Computed values

Task: estimate the DFT-LDA result for W3VS7Te (P3m1).
Answer: density of states N(E) averaged over approximately EF ± 0.4 eV 0.219 states/eV per atom, spin polarization around the Fermi energy -15.61 % and largest local spin magnetic moment μ_spin 0.593 μB

Q: What does DFT (PBEsol) give for ZnCd4S5 (I-4)?
A: The direction-averaged hole mass mh (harmonic mean) is 0.288 m_0 and the optical transition energy (median) is 5.590 eV.

Task: estimate the DFT (PBEsol) result for O substituting for B in LuFe4B (P6/mmm) (1 in 6) (remark: doubtful).
Answer: energy of substitution -0.24 eV

Q: What does PET-OMAD-S (machine-learned potential) give for ordered Cd0.8Zn0.2S0.2Te0.8 (R3m)?
A: The volume per atom is 31.0 Å^3/atom.

Task: estimate the HSE06 hybrid DFT result for a neutral carbon vacancy in Sc4GeCBi (P21/m) (28-atom cell).
Answer: density of states N(E) averaged over approximately EF ± 0.4 eV 0.578 states/eV per atom

Task: estimate the PBE0+SOC result for a substitutional aluminum impurity at the indium site (site 3 of 3) in In6GaN7 (I-4m2) (16.7% Al).
Answer: calculated widest band gap in the vicinity of the Fermi level 1.814 eV and calculated HOMO-LUMO gap 1.814 eV

Q: What does PET-MAD-S 1.6 (machine-learned potential) give for Al3Ga2NP4 (Imm2)?
A: The volume per atom is 18.1 Å^3/atom.

Task: estimate the DFT (PBEsol) result for a neutral tellurium self-interstitial in BaFeTeO6 (P312) (27-atom cell).
Answer: total spin magnetic moment of the cell 6 μB and largest local spin magnetic moment μ_spin 1.394 μB

Task: estimate the DD-RSH-CAM result for neutral tin on the selenium site (next to 3 Ca, 1 Mn and 2 Sn) in Ca2MnSnSe4 (P2/m) (32-atom cell).
Answer: largest local spin magnetic moment μ_spin 4.667 μB

Task: estimate the HSE06 hybrid DFT result for a (010)-oriented KTlCdSnTe4 surface (I222) (16.8 Å film).
Answer: calculated Eg^dir 2.005 eV

Task: estimate the MACE-MPA-0 (machine-learned potential) result for MoNi8 (I4/mmm).
Answer: volume per atom 11.4 Å^3/atom

Task: estimate the BEEF-vdW result for a substitutional zinc impurity at the aluminum site (site 2 of 3) in FeAl6 (Cmcm) (1 in 24).
Answer: density of states N(E) averaged over approximately EF ± 0.4 eV 0.323 states/eV per atom